Calculations on YCuS2 (space group P212121) (at 300 K) with r2SCAN meta-GGA yield a percentage ratio of third-order to harmonic forces under classical thermal sampling of 21, a percentage of the inverse lifetime of heat-carrying phonons due to four-phonon collisions of 12 and a coherence contribution to lattice thermal conductivity in percent of 26.